Calculated properties

crystal; space group; system; theory; remark; result
PtPdSe2S2; P21/c; -; r²SCAN; -; calculated smallest direct gap 0.798 eV
FeNi3I4Br4; -; 2D form; PBEsol; -; magnetic moment per atom 0.83 μB per atom
InPbTe2; R-3m; -; PET-OMAD-S (machine-learned potential); -; K0 44 GPa
YTiGe; P4/nmm; neutral H interstitial, 24-atom cell, from the pure elements; PET-OMat-S (machine-learned potential); -; ΔEf -0.77 eV
B6N5P; R3; O atom occupying a N lattice site (site 2 of 3), 1 out of 20; r²SCAN; doubtful; maximum spin magnetic moment on a single atom 0.422 μ_B
(010)-oriented TaW surface; Cmmm; d_slab = 4.6 Å; PBEsol; -; DOS within ~0.2 eV of EF 1.292 states/eV per atom
NbAsP; -; thin (100)-oriented layer, around 8 Å in thickness, indices relative to the ordered structure's axes, outermost As exchanged for Si; LDA; -; WF 4.08 eV
FePI; Pmn21; neutral P vacancy, 24-atom cell; optB88-vdW; doubtful: the moment doesn't fit the electron count, so bands are partly filled on this k-mesh; "total magnetic moment per cell 0.853 μ_B; maximum spin magnetic moment on a single atom 0.332 μ_B"